First-principles data

Calculations on Hf2ZrN2 in R3m, #160 (external pressure of 10 GPa) with r2SCAN yield a DOS within ~0.2 eV of E_F of 0.305 states/eV per atom.

Calculations on Pd3Ag2Sb in Cmmm with r2SCAN yield a DOS within ~0.2 eV of E_F of 0.408 states/eV per atom.

Calculations on Ta2Ga in I4/mmm, #139 with HSE06 yield a DOS within ~0.2 eV of E_F of 0.681 states/eV per atom, a Fermi-surface average of v_F of 3.670 10⁵ m/s, a Voigt–Reuss–Hill shear modulus of 74.70 GPa, an E_Hill of 197.9 GPa, an elastic constant C11 of 242.2 GPa and an elastic constant C12 of 196.6 GPa.

With PBEsol, we obtain for MoCo in Pm-3m, #221 (using the TiCo cell parameters) a DOS within ~0.2 eV of E_F of 1.795 states/eV per atom, a Fermi-surface average of v_F of 2.981 10⁵ m/s, a spin polarisation near the Fermi level of -35.51 %, an elastic constant C11 of 158.9 GPa, an elastic constant C12 of 338.2 GPa and an elastic constant C44 of 116.2 GPa.